Calculated properties

Hf2Ru6B [Fm-3m], Ga substituting for B, 1 in 4 | r2SCAN meta-GGA | density of states N(E) averaged over approximately E_F ± 0.4 eV 1.003 states/eV per atom
Hg2GePbP4 [I-4] | r2SCAN meta-GGA | lattice parameter a 5.857 Å | c 11.50 Å | ρ 6.776 g/cc | average nearest-neighbour interatomic distance 2.436 Å | Hg–neighbour distance averaged over the 4 closest atoms 2.566 Å
Ta3W4Mo2 [P-3m1] | MS-B86bl | density of states N(E) averaged over approximately E_F ± 0.4 eV 0.499 states/eV per atom
SrCa2N2 (11-20) [P-3m1], 9.8-Å-thick slab | HSE06 hybrid DFT | surface energy per unit area 1.1 J/m2
LaTl5Te4 [C2/m] | HSE06 hybrid DFT | calculated minimum direct energy gap 1.712 eV
inverse Heusler Fe2CoAl (110), 4.0-Å-thick slab | DFT (PBEsol) | surface energy per unit area 2.5 J/m2
RbCoO6I [P312], neutral oxygen interstitial, 27-atom supercell | r2SCAN meta-GGA | density of states N(E) averaged over approximately E_F ± 0.4 eV 0.096 states/eV per atom | electron spin polarization in an energy window around E_F -75.32 % | cell spin magnetic moment 3 Bohr magnetons | maximum site-projected spin moment 0.761 Bohr magnetons
CaZr4Zn5 (101) [P4/mmm], 13.2-Å-thick slab | r2SCAN meta-GGA | surface energy per unit area 1.7 J/m2